* cubic gallium antimonide (GaSb) (F-43m, #216), interstitial copper at the 90° Shockley partial with an gallium core, Burgers vector 1/6⟨112⟩, line along ⟨110⟩, glide plane (111), core structure: glide set, with the double-period reconstruction, one defect per 17.3 Å of line: HSE06 on r²SCAN geometries (remark: the same calculation in r2SCAN missed its lab check in Si; includes the potential of a charged line, which depends on the cell; an electronic state is unsure) defect–dislocation binding energy at E_F = E_V + 0.1 eV, positive for attraction 0.73 eV, defect–dislocation binding energy at E_F = E_V + 0.68 eV, positive for attraction 0.73 eV